Calculated properties

With r2SCAN+rVV10, we obtain for V$_2$ZrS$_5$ (P$\bar{1}$) (remark: the magnetic order is undecided) a largest atomic moment of 1.83 μB, a magnetisation of 0.30 T, a size of the spin polarisation at Fermi level of 100 % and a lead of parallel spins over the best other order of -1 meV per magnetic atom. With r2SCAN+U, we obtain for Fe$_3$Mg$_4$Cu$_3$Sb$_2$O$_{15}$ (P$\bar{6}$2m) (remark: the magnetic order is undecided) a largest atomic moment of 3.78 μB, a magnetisation of 0.19 T and a lead of parallel spins over the best other order of -271 meV per magnetic atom. Calculations on AlMn$_8$Ti$_7$ (Pm$\bar{3}$m) with r2SCAN yield a largest atomic moment of 2.22 μB, a magnetisation of 0.47 T and a size of the spin polarisation at Fermi level of 61 %. With PBEsol, we obtain for Mn$_2$WTi$_2$C$_2$ (I4/mmm) a largest atomic moment of 0.76 μB, a magnetisation of 0.23 T, a size of the spin polarisation at Fermi level of 31 % and a lead of parallel spins over the best other order of 18 meV per magnetic atom. With r2SCAN, we obtain for V$_2$CN$_4$ (Cmc2$_1$) a largest atomic moment of 0.84 μB, a magnetisation of 0.20 T, a size of the spin polarisation at Fermi level of 99 % and a lead of parallel spins over the best other order of 50 meV per magnetic atom. Calculations on MnYTe$_3$ (P2$_1$/m) with r2SCAN+rVV10 yield a largest atomic moment of 4.35 μB, a magnetisation of 0.00 T, a size of the spin polarisation at Fermi level of 0.00 % and a lead of parallel spins over the best other order of -82 meV per magnetic atom. Calculations on FeTe$_2$ (C2/m) with r2SCAN yield a largest atomic moment of 2.49 μB, a magnetisation of 0.00 T, a size of the spin polarisation at Fermi level of 0.00 % and a lead of parallel spins over the best other order of -31.8 meV per magnetic atom. With r2SCAN, we obtain for MoZn$_4$N$_4$ (P$\bar{4}$3m) a largest atomic moment of 0.94 μB, a magnetisation of 0.00 T, a size of the spin polarisation at Fermi level of 0.00 % and a lead of parallel spins over the best other order of -14 meV per magnetic atom. With r2SCAN+U, we obtain for V$_2$ZnCuO$_6$ (C2/m) a largest atomic moment of 0.49 μB, a magnetisation of 0.00 T and a size of the spin polarisation at Fermi level of 0.00 %. With r2SCAN+U, we obtain for Ga$_2$Ni$_2$O$_5$ (Cmcm) a largest atomic moment of 1.69 μB, a magnetisation of 0.00 T and a lead of parallel spins over the best other order of -50 meV per magnetic atom. With r2SCAN+rVV10, we obtain for WIr$_2$O$_7$ (Pc) (remark: the magnetic order is undecided) a largest atomic moment of 0.16 μB, a magnetisation of 0.02 T, a size of the spin polarisation at Fermi level of 3 % and a lead of parallel spins over the best other order of 0.0 meV per magnetic atom. Calculations on TiAl$_2$S$_4$ (Cmcm) with r2SCAN+rVV10 (remark: the magnetic order is undecided) yield a largest atomic moment of 0.75 μB, a magnetisation of 0.00 T, a size of the spin polarisation at Fermi level of 0.00 % and a lead of parallel spins over the best other order of -3 meV per magnetic atom. With r2SCAN, we obtain for VMgO$_2$ (R$\bar{3}$m) a largest atomic moment of 2.08 μB, a magnetisation of 0.00 T and a lead of parallel spins over the best other order of -343 meV per magnetic atom. Calculations on ScCu$_5$O$_4$ (Pc) with r2SCAN yield a largest atomic moment of 0.56 μB, a magnetisation of 0.00 T, a size of the spin polarisation at Fermi level of 0.00 % and a lead of parallel spins over the best other order of -43 meV per magnetic atom. With r2SCAN+U, we obtain for TiTcO4 (I-4m2) a largest atomic moment of 1.56 μB, a magnetisation of 0.00 T and a lead of parallel spins over the best other order of -81 meV per magnetic atom. Calculations on Co2GeTe5 (P2/m) with r2SCAN+rVV10 (remark: the magnetic order is undecided) yield a largest atomic moment of 1.06 μB, a magnetisation of 0.04 T, a size of the spin polarisation at Fermi level of 31 % and a lead of parallel spins over the best other order of 0.0 meV per magnetic atom.